DFT results

Ag2HgGeTeS3 in Cm, interstitial C; the study of a defect (r2SCAN+rVV10, against HSE06's band edges); E_form (mid-gap Fermi level, growth conditions favoring the defect): 3.48 eV; formation energy of the interstitial with the Fermi level at midgap, referenced to the pure element: 3.48 eV
barium titanium niobium oxide (Ba4TiNb9O18) in P4/mmm; r²SCAN; shear modulus G: 117 GPa; elastic modulus (E): 292 GPa